{"compound": "SiO2(101) (α-cristobalite, 4.9 single silanols/nm²)", "system": "band of the symmetric C-H stretch of CH3 bonded to Hf (one mode per cell) at the reacting site after the step O-H* + Hf(MeCp)2Me(OMe) → O-Hf(MeCp)Me(OMe)* + MeCpH, slab model with a cell area of 1.6 nm²", "method": "PBEsol", "remark": "not checked against measurements; the product may have lower forms; rough, from few k-points", "infrared intensity (per cell, summed over both in-plane directions) [km/mol]": 5.2}
{"compound": "freestanding (100)-oriented antipolar Pbca HfO2 thin film with a thickness of 6 cation layers", "system": "orientation given for a 10.0 × 5.2 × 5.0 Å bulk cell, excess oxygen bound as peroxide, 2 O per 26 Å² cell on each surface", "method": "LDA on r2SCAN+rVV10 geometries", "remark": "not checked against measurements; the bare film is only metastable", "energy change from the bare film (per O added as a peroxide, taking up O2, negative if favorable) [eV]": -0.219}